Calculated properties

(0001) face of AlN with NH2 on three quarters of the surface aluminum atoms and NH3 on the remainder, after MoOF4 converts one N-H* site to N-MoOF3* with loss of HF, reaction MoOF3* + H2 → MoHOF2* + HF, 1.00 nm² supercell, gas pressure 10 Pa | transition-state theory on optB88-vdW//r2SCAN+rVV10 (remark: not checked against measurements; the polar slab has an unscreened field; the precursor's own reaction is doubtful; the reference surface relaxed to a lower form) | log10 of the net rate per site in s⁻¹, ignoring competing reactions (150 °C): -14.5 | log10 of the net rate per site in s⁻¹, ignoring competing reactions (250 °C): -11.2 | log10 of the net rate per site in s⁻¹, ignoring competing reactions (350 °C): -9.0 | log10 of the net rate per site in s⁻¹, ignoring competing reactions (450 °C): -7.5
a-SiO2 with an OH site density of 4.1 sites/nm², reaction O-H* + HfCl4 → O-HfCl3* + HCl at a full inhibitor layer of benzoic acid (bound by PhCOOH + OH* → C7H5O2* + H2O; 3.4 per nm²), less one molecule per cell,, 1.45 nm² supercell, gas pressure 10 Pa | transition-state theory on r2SCAN+rVV10 (remark: not checked against measurements; one patch of a glass that a learned potential made; the slab has a lower form; with estimated vibrations) | log10 of the net rate per site in s⁻¹, ignoring competing reactions (150 °C): 0.0 | log10 of the net rate per site in s⁻¹, ignoring competing reactions (250 °C): 2.4 | log10 of the net rate per site in s⁻¹, ignoring competing reactions (350 °C): 2.7